Calculations on Ba5Si4 [C2/m, #12] with r2SCAN meta-GGA yield a ħω_p of 0.97 eV, a vF,rms of 2.29 ×10⁵ m/s, a λ × ρ0 of 135 ×10⁻¹⁶ Ω m², a smallest intraband plasma frequency of 0.86 eV, a max. plasma freq. of 1.07 eV and a ρλ product along the best axis of 123 ×10⁻¹⁶ Ω m².

With r2SCAN meta-GGA, we obtain for Sc2Pd3Au2 [C2/m] a ħω_p of 3.67 eV, a vF,rms of 4.67 ×10⁵ m/s, a λ × ρ0 of 18.4 ×10⁻¹⁶ Ω m², a smallest intraband plasma frequency of 3.15 eV, a max. plasma freq. of 4.14 eV and a ρλ product along the best axis of 14.3 ×10⁻¹⁶ Ω m².

With r2SCAN meta-GGA, we obtain for Y2NiGe4 [Amm2, #38] a ħω_p of 4.28 eV, a vF,rms of 6.59 ×10⁵ m/s, a λ × ρ0 of 18.7 ×10⁻¹⁶ Ω m², a smallest intraband plasma frequency of 2.93 eV, a max. plasma freq. of 4.93 eV and a ρλ product along the best axis of 14.7 ×10⁻¹⁶ Ω m².

With r2SCAN meta-GGA, we obtain for Sc3Zr2Sb3 [P63/mcm, #193] a ħω_p of 2.92 eV, a vF,rms of 3.95 ×10⁵ m/s, a λ × ρ0 of 24.4 ×10⁻¹⁶ Ω m², a smallest intraband plasma frequency of 2.52 eV, a max. plasma freq. of 3.58 eV and a ρλ product along the best axis of 18.3 ×10⁻¹⁶ Ω m².

Calculations on TmRh4B4 [P42/nmc, #137] with r2SCAN meta-GGA yield a ħω_p of 3.79 eV, a vF,rms of 3.71 ×10⁵ m/s, a λ × ρ0 of 13.8 ×10⁻¹⁶ Ω m², a smallest intraband plasma frequency of 3.38 eV, a max. plasma freq. of 3.98 eV and a ρλ product along the best axis of 13.0 ×10⁻¹⁶ Ω m².

Calculations on YMnCuGe2 [I-4m2, #119] with r2SCAN meta-GGA yield a ħω_p of 3.76 eV, a vF,rms of 4.69 ×10⁵ m/s, a λ × ρ0 of 19.1 ×10⁻¹⁶ Ω m², a smallest intraband plasma frequency of 3.65 eV, a max. plasma freq. of 3.97 eV and a ρλ product along the best axis of 15.0 ×10⁻¹⁶ Ω m².

With r2SCAN meta-GGA, we obtain for ThAu2Si2 [I4/mmm, #139] a ħω_p of 4.25 eV, a vF,rms of 6.84 ×10⁵ m/s, a λ × ρ0 of 19.4 ×10⁻¹⁶ Ω m², a smallest intraband plasma frequency of 3.55 eV, a max. plasma freq. of 4.56 eV and a ρλ product along the best axis of 17.0 ×10⁻¹⁶ Ω m².

Calculations on Sr3Zn4Al2 [C2/m] with r2SCAN meta-GGA yield a ħω_p of 3.29 eV, a vF,rms of 4.48 ×10⁵ m/s, a λ × ρ0 of 22.1 ×10⁻¹⁶ Ω m², a smallest intraband plasma frequency of 2.52 eV, a max. plasma freq. of 4.14 eV and a ρλ product along the best axis of 15.1 ×10⁻¹⁶ Ω m².

With r2SCAN meta-GGA, we obtain for Ca2YZn4Si4 [Immm, #71] a ħω_p of 3.49 eV, a vF,rms of 5.28 ×10⁵ m/s, a λ × ρ0 of 22.9 ×10⁻¹⁶ Ω m², a smallest intraband plasma frequency of 2.25 eV, a max. plasma freq. of 3.98 eV and a ρλ product along the best axis of 17.0 ×10⁻¹⁶ Ω m².

Calculations on Ba2Au3In6 [P-62m, #189] with r2SCAN meta-GGA yield a ħω_p of 3.45 eV, a vF,rms of 5.26 ×10⁵ m/s, a λ × ρ0 of 24.2 ×10⁻¹⁶ Ω m², a smallest intraband plasma frequency of 3.00 eV, a max. plasma freq. of 4.22 eV and a ρλ product along the best axis of 14.9 ×10⁻¹⁶ Ω m².

With r2SCAN meta-GGA, we obtain for Nb6CrRu5 [Cmmm, #65] a ħω_p of 3.78 eV, a vF,rms of 2.88 ×10⁵ m/s, a λ × ρ0 of 11.2 ×10⁻¹⁶ Ω m², a smallest intraband plasma frequency of 2.98 eV, a max. plasma freq. of 4.25 eV and a ρλ product along the best axis of 9.07 ×10⁻¹⁶ Ω m².

With r²SCAN+rVV10, we obtain for Nb2TeSe3 [P3m1] a ħω_p of 1.39 eV, a vF,rms of 2.18 ×10⁵ m/s, a λ × ρ0 of 63.6 ×10⁻¹⁶ Ω m², a smallest intraband plasma frequency of 0.96 eV, a max. plasma freq. of 1.57 eV and a ρλ product along the best axis of 51.9 ×10⁻¹⁶ Ω m².

With r2SCAN meta-GGA, we obtain for Tl3Mn2CrSe6 [C2/m, #12] a ħω_p of 2.29 eV, a vF,rms of 3.53 ×10⁵ m/s, a λ × ρ0 of 36.7 ×10⁻¹⁶ Ω m², a smallest intraband plasma frequency of 1.81 eV, a max. plasma freq. of 2.85 eV and a ρλ product along the best axis of 25.3 ×10⁻¹⁶ Ω m².

With r2SCAN meta-GGA, we obtain for Ni2IrPdSi2 [P4mm, #99] a ħω_p of 3.68 eV, a vF,rms of 4.40 ×10⁵ m/s, a λ × ρ0 of 16.8 ×10⁻¹⁶ Ω m², a smallest intraband plasma frequency of 3.32 eV, a max. plasma freq. of 3.85 eV and a ρλ product along the best axis of 15.8 ×10⁻¹⁶ Ω m².

With r2SCAN meta-GGA, we obtain for La7In3 [Immm] a ħω_p of 2.27 eV, a vF,rms of 2.55 ×10⁵ m/s, a λ × ρ0 of 26.7 ×10⁻¹⁶ Ω m², a smallest intraband plasma frequency of 1.76 eV, a max. plasma freq. of 2.68 eV and a ρλ product along the best axis of 20.7 ×10⁻¹⁶ Ω m².

With r²SCAN+rVV10, we obtain for TaV2Te6 [C2/m, #12] a ħω_p of 1.70 eV, a vF,rms of 3.52 ×10⁵ m/s, a λ × ρ0 of 69.8 ×10⁻¹⁶ Ω m², a smallest intraband plasma frequency of 0.38 eV, a max. plasma freq. of 2.25 eV and a ρλ product along the best axis of 37.6 ×10⁻¹⁶ Ω m².